Simulation summary

compound  case  functional  remark  result
amorphous HfO2 surface with an OH density of 6.7 nm⁻²  (cyclopentadienyl)trimethoxohafnium adsorbed on a full inhibitor layer of (dimethylamino)trimethylsilane (bound by SiMe3(NMe2) + H* → SiC3H9* + C2H7N; 2.5 per nm²), 1.19 nm² surface unit cell  optB88-vdW//r2SCAN+rVV10  not checked against measurements; one patch of a glass that a learned potential made  energy of molecular adsorption, with negative values meaning bound -1.16 eV
hydroxylated monoclinic ZrO2(-111), with 4.5 bridging OH per nm², carrying the product of O-H* + Ru(cymene)(chd) → O-Ru(cymene)(chd·H)*  reaction Ru(cymene)(chd·H)* + H2 → Ru(chd·H)(H2)* + cymene (with the co-reactant's H-H bond parted), 1.33 nm² surface unit cell  rev-vdW-DF2//r2SCAN+rVV10  not checked against measurements; a higher saddle may lie on the way; a lower path may exist; the saddle covers only part of the step  ETS − EIS, with the adsorbed state as initial state (IS) 0.74 eV; ETS − E(separated reactants) 0.65 eV
hydroxylated w-ZnO(0001) with 5.6 bridging OH nm⁻²  reaction Ru(tmm)(CO)3 → RuC7H6O3* (in which the surface's O-H bond parts; Ru(tmm)(CO)3 = tricarbonyl(trimethylenemethane)ruthenium) at a full inhibitor layer of (dimethylamino)trimethylsilane (bound by SiMe3(NMe2) + H* → SiC3H9* + C2H7N; 2.8 per nm²), less one molecule per cell,, 10 Pa gas pressure, 1.44 nm² cell  transition-state theory on ωB97M-V//r2SCAN+rVV10  not checked against measurements; the polar slab has an unscreened field; with estimated vibrations  Arrhenius activation energy of the surface reaction starting from the adsorbed state at 250 °C 0.86 eV; log10(k/s⁻¹) from the adsorbed state at 250 °C 3.7; base-10 logarithm of the per-site forward rate in s⁻¹ at 250 °C, assuming no reverse reaction -2.1
clean Mo(110) surface  MoF6 adsorbed on a full inhibitor layer of butanethiol (bound by BuSH → C4H9S* + ½ H2; 5.9 per nm²), less one molecule per cell,, 1.54 nm² surface unit cell  r2SCAN+rVV10  -  minimum adsorbate–surface Mo–Mo distance 2.60 Å; z(Mo, precursor) − z(top heavy atom, undisturbed layer) -4.7 Å; adsorbate net charge from Bader analysis -2.42 e
a-Al2O3 (7.2 OH nm⁻²) holding the O-Ru(C5H5)* left by the reaction of bis(cyclopentadienyl)ruthenium with O-H*, which releases cyclopentadiene  reaction Ru(C5H5)* + H2 → RuH* + CpH, 1.11 nm² surface unit cell  rev-vdW-DF2//r2SCAN+rVV10  not checked against measurements; a lower path may exist; one patch of a glass that a learned potential made; the slab has a lower form  ETS − E(separated reactants) 1.10 eV
amorphous TiO2 surface with an OH density of 4.1 nm⁻²  reaction Ru(acac)2(CO)2 → Ru(acac)(CO)2* + acac* (Ru(acac)2(CO)2 = bis(acetylacetonato)dicarbonylruthenium), 10 Pa gas pressure, 1.46 nm² cell  transition-state theory on ωB97M-V//r2SCAN+rVV10  r2SCAN+rVV10 missed its lab check on sticking probabilities; a lower, reacted state exists; one patch of a glass that a learned potential made; the saddle may be that of another motion  Arrhenius activation energy of the surface reaction starting from the adsorbed state at 250 °C 0.59 eV; log10(k/s⁻¹) from the adsorbed state at 250 °C 7.6; common logarithm of the rate coefficient for the reverse process (per second) at 250 °C 10.9; base-10 logarithm of the per-site forward rate in s⁻¹ at 250 °C, assuming no reverse reaction 3.7
H-terminated Ge(100)-(2×1), one H per surface dimer atom  reaction Mo(CO)6 → Mo(CO)5* + CO, 10 Pa gas pressure, 1.28 nm² cell  transition-state theory on rev-vdW-DF2//r2SCAN+rVV10  this method missed its lab check on sticking probabilities  Arrhenius activation energy of the surface reaction starting from the adsorbed state at 250 °C 1.33 eV; log10(k/s⁻¹) from the adsorbed state at 250 °C 0.9; common logarithm of the rate coefficient for the reverse process (per second) at 250 °C 6.9; log10 of the reaction probability at 250 °C -13.4
clean Ru(0001) surface  HfCl4 adsorbed on a full inhibitor layer of butylsilane (bound by SiH3(nBu) → SiC4H10* + H2; 6.3 per nm²), less one molecule per cell,, 1.57 nm² surface unit cell  r2SCAN+rVV10  the reference layer relaxed to a lower form  minimum interatomic distance between Hf of the adsorbed molecule and H of the inhibitor layer 2.94 Å; z(Hf, precursor) − z(top heavy atom, undisturbed layer) 2.5 Å; adsorbate net charge from Bader analysis 0.00 e
bare W(110)  reaction Hf(MeCp)2Me2 → C14H19Hf* + H* (by C-H scission; Hf(MeCp)2Me2 = dimethylbis(methylcyclopentadienyl)hafnium) at a full inhibitor layer of butanethiol (bound by BuSH → C4H9S* + ½ H2; 6.1 per nm²), less one molecule per cell,, 1.48 nm² cell  rev-vdW-DF2//r2SCAN+rVV10  not checked against measurements; a product has no bond to the surface, and might desorb; the reference layer relaxed to a lower form  reaction energy to the adsorbed products, relative to the separated reactants 0.67 eV
H-terminated Si(110) (one H per top-layer Si atom)  reaction Si-H* + Hf(NEtMe)4 → Si-Hf(NEtMe)3* + HNEtMe (Hf(NEtMe)4 = tetrakis(ethylmethylamido)hafnium), 10 Pa gas pressure, 1.25 nm² cell  transition-state theory on HSE06-D3(BJ)//r2SCAN+rVV10  r2SCAN+rVV10 missed its lab check on sticking probabilities; a higher saddle may lie on the way; crowded by its periodic images  log10 of net reaction events per site per second at 150 °C, disregarding competing reactions -1.4; log10 of net reaction events per site per second at 250 °C, disregarding competing reactions -1.7; log10 of net reaction events per site per second at 350 °C, disregarding competing reactions -1.8; log10 of net reaction events per site per second at 450 °C, disregarding competing reactions -1.9
amorphous SiO2 surface with an OH density of 4.1 nm⁻²  reaction [C8H17O3P]H* + MoO2Cl2 → [C8H17O3P]MoO2Cl* + HCl at a full inhibitor layer of octylphosphonic acid (bound by OctPO3H2 + OH* → PC8H18O3* + H2O; 4.1 per nm²), 1.45 nm² surface unit cell  r2SCAN+rVV10  not checked against measurements; an unconfirmed saddle; one patch of a glass that a learned potential made; the slab has a lower form  ETS − E(separated reactants) 0.29 eV; ETS − EIS, with the adsorbed state as initial state (IS) 0.82 eV
amorphous Si3N4 with 4.3 NH2 and 4.3 NH per nm²  bis(cyclopentadienyl)dihydridomolybdenum adsorbed on a full inhibitor layer of acetic acid (bound by AcOH + NH2* → C2H3O2* + NH3; 4.3 per nm²), less one molecule per cell,, 1.16 nm² cell  r2SCAN+rVV10  one patch of a glass that a learned potential made; the slab has a lower form  minimum interatomic distance between H of the adsorbed molecule and O of the inhibitor layer 2.46 Å; z(Mo, precursor) − z(top heavy atom, undisturbed layer) 0.9 Å; adsorbate net charge from Bader analysis 0.02 e
Co(0001)-(1×1)-H with H in fcc sites  reaction Ru(tmm)(CO)3 → C7H5O3Ru* + H* (by C-H scission; Ru(tmm)(CO)3 = tricarbonyl(trimethylenemethane)ruthenium), 10 Pa gas pressure, 0.84 nm² cell  transition-state theory on r2SCAN+rVV10  this method missed its lab check on sticking probabilities; another reaction may be faster; with estimated vibrations  Arrhenius activation energy of the surface reaction starting from the adsorbed state at 250 °C 2.16 eV; log10 of the prefactor of the reaction from the adsorbed state in s⁻¹ at 250 °C 11.1; log10(k/s⁻¹) from the adsorbed state at 250 °C -9.7; common logarithm of the rate coefficient for the reverse process (per second) at 250 °C 8.7; log10 of the reaction probability at 250 °C -22.6
bare TiN(100)  reaction Mo(cht)(CO)3 → C10H7MoO3* + H* (by C-H scission, on the surface's metal atoms; Mo(cht)(CO)3 = tricarbonyl(cycloheptatriene)molybdenum) at a full inhibitor layer of 3-hexyne (bound by hexyne → C6H9* + ½ H2; 2.8 per nm²), less one molecule per cell,, 1.78 nm² cell  rev-vdW-DF2//r2SCAN+rVV10  not checked against measurements; from a constrained structure, not a true saddle; its electronic state is in doubt; other bonds change too  ETS − EIS, with the adsorbed state as initial state (IS) 1.52 eV
Ru(0001) versus a-HfO2, both bare  initial uptake of bis(ethylcyclopentadienyl)ruthenium with no inhibitor, precursor supplied at 10 Pa  transition-state theory on r2SCAN+rVV10 (no better than guessing on published processes)  this method missed its lab check on sticking probabilities; first steps on ideal surfaces, not a film's selectivity; one patch of a glass that a learned potential made; this approach missed its lab check on selectivity; uptake on Ru(0001) may be too high; uptake on bare HfO2 may be too low  uptake rate ratio, Ru(0001) versus bare HfO2 (log10), at 350 °C 12.4
amorphous MoO3, OH coverage 4.1 nm⁻² (native MoOx model)  reaction O-[C3H9Si]* + MoCl5 → O-MoCl4* + [C3H9Si]Cl at a full inhibitor layer of (dimethylamino)trimethylsilane (bound by SiMe3(NMe2) + H* → SiC3H9* + C2H7N; 2.7 per nm²), 1.46 nm² surface unit cell  rev-vdW-DF2//r2SCAN+rVV10  not checked against measurements; an unconfirmed saddle; one patch of a glass that a learned potential made  ETS − E(separated reactants) 2.12 eV; ETS − EIS, with the adsorbed state as initial state (IS) 2.72 eV